Crystal	Symmetry	System	experimental value	Method	Remark	Electron affinity (EA) [eV]
triclinic KHSe3	P-1, No. 2	(001) surface, film 12.6 angstroms in thickness	-	DFT (PBEsol)	-	3.87
trigonal NaLiBe2P2	P-3m1, No. 164	(11-20) surface, film 9.1 angstroms in thickness	-	HSE06 hybrid DFT	-	2.93
monoclinic Ag2HgSiSe3Te	Cm, No. 8	(010) surface, film 8.3 angstroms in thickness	-	HISS+SOC	-	4.10
rhombohedral InAlSe2	R3m, No. 160	(11-20) surface, film 9.3 angstroms in thickness	-	HISS	-	4.09
tetragonal aluminum antimonide (AlSb)	P4_2/mnm, No. 136	(110) surface, film 13.3 angstroms in thickness	AlSb (F-43m): electron affinity 3.6 eV (single crystal, (110) face, 300 K)	SOGGA	-	4.23
rhombohedral SnZrBr6	R-3, No. 148	(11-20) surface, film 13.6 angstroms in thickness	-	r2SCAN meta-GGA	doubtful: the cells may differ in a second way, such as a distortion that only some of them made, so their differences needn't come from the stated change	4.37
GaNbO4	P2/c	(010) surface, 5.6 Å film	-	DFT (PBEsol)	doubtful: the cells may differ in a second way, such as a distortion that only some of them made, so their differences needn't come from the stated change	3.90
rhombohedral InGa2BAs4	R3m, No. 160	(11-20) surface, film 5.9 angstroms in thickness	-	DFT (PBEsol)	-	4.50